According to r2SCAN ΔSCF, a Ga atom (neighbours O at 1.82, 1.84, 1.88 and 1.88 Å; nearest metal In at 3.26 Å; 2.66 Å from the defect) at interstitial H (charge +1; as a hydroxyl; nearest metals Ga at 2.3 Å, Zn at 2.5 Å, Ga at 2.7 Å, In at 2.7 Å and Ga at 3.0 Å) in amorphous mixed oxide of indium, gallium and zinc in the atomic proportions 3:2:1 (remark: not checked against measurements; a learned potential made the glass; without the cell's charged background, about 0.2 eV higher per unit of positive charge) has an E_B(Ga 2p) − ⟨E_B(Ga 2p, defect-free film)⟩ of 0.11 eV.
At the ωB97M-V/SMD//B3LYP-D4 level, the fourth intermediate in the aqueous cleavage of the Si-O bond of Si(OSiH3)F2-OSiH3 (a cluster model of SiO2) by F⁻ (6 further explicit waters, etchant at 1 mol/L, associative path; at this point: adduct) shows a Si–O(leaving group) Wiberg bond index of 0.38, an IAO partial charge of the central Si of 1.92 e and an IAO charge on the leaving O of -0.84 e.
According to LAK on r2SCAN geometries, an O atom (bonded to 2 Ga and 2 Zn; 3.24 Å from the defect) at interstitial H (charge -1; as a hydroxyl; nearest metals Ga at 2.4 Å, Zn at 2.5 Å, Zn at 2.7 Å, Ga at 3.2 Å and Ga at 3.2 Å) in amorphous gallium zinc oxide with an atomic Ga:Zn ratio of 2:1 (remark: such values missed their lab check; a learned potential made the glass; metals trap two of the electrons) has a ¹⁷O quadrupolar coupling constant C_Q of 1.95 MHz.
At the rev-vdW-DF2//r2SCAN+rVV10 level, the etch step *RuCl3 + *Cl → RuCl4(g) (the Ru is an adatom, and takes Cl from the terrace) on Ru(10-10) with its terrace covered by 1.1 Cl per nm² (0.92 nm^2 surface supercell) (remark: not checked against measurements; a structure isn't fully relaxed; its electronic state is in doubt; r2SCAN+rVV10's magnetism here may be an artefact; the open-shell product is less sure) shows a reaction energy to the separated products of 8.19 eV and an E_des(product) of 7.64 eV.
According to r²SCAN, an O atom (bonded to 1 In and 2 Ga; 2.33 Å from the defect) at interstitial H (charge +1; as a hydroxyl; nearest metals Ga at 2.3 Å, In at 2.4 Å, Ga at 2.5 Å, In at 2.7 Å and Ga at 2.8 Å) in amorphous indium gallium oxide with an atomic In:Ga ratio of 1:5 (remark: such values missed their lab check; a learned potential made the glass) has a ¹⁷O quadrupolar coupling constant C_Q of 5.74 MHz and an EFG tensor asymmetry of 0.36.
At the r2SCAN+rVV10 level, the (0001) surface of SnS2 [P-3m1] (1T polytype, 17.9 Å slab, relaxed in the 1×1 cell, cut between atomic planes 3.03 Å apart, with S outermost on both sides, for the Sn atom 1.46 Å below the outermost atom) shows an out-of-plane displacement Δz from the bulk site (positive outward) of 0.00 angstrom, a lateral atomic relaxation from the bulk-truncated position of 0.00 angstrom, a Bader charge of 1.67 e and a minimum Sn-S distance of 2.572 angstrom.
According to r2SCAN on HSE06 geometries, Ag on Zn's site next to Al on Zn's site in wurtzite ZnO [P63mc] (charge +1, spin 1/2, about C1 symmetry, nucleus: Zn with 4 O at 1.96 to 1.98 Å, 3.15 Å from the atom with the most spin) (remark: the sign means little, as η is near 1) has a ⁶⁷Zn quadrupolar coupling constant C_Q of -4.01 MHz.
At the RPBE + transition-state theory with a kT/h prefactor level, a dangling bond on an N atom bonded to three Ga, near the Al2O3–GaN(0001) interface (1.0 Å into the GaN from interface 2, the N face, (000-1), of GaN against Al2O3, total charge 0, reaction: N-H + H′2 → N-H′ + HH′) (remark: one path at one site in one model; not checked against measurements) shows an order of magnitude, log10(k/s⁻¹), of the forward rate with zero-point vibrational energy correction at 125 °C of -22.5, an order of magnitude, log10(k/s⁻¹), of the forward rate with zero-point vibrational energy correction at 400 °C of -7.8, a log10 of the ZPE-corrected reverse rate constant in s⁻¹ at 125 °C of -22.4 and a log10 of the ZPE-corrected reverse rate constant in s⁻¹ at 400 °C of -7.8.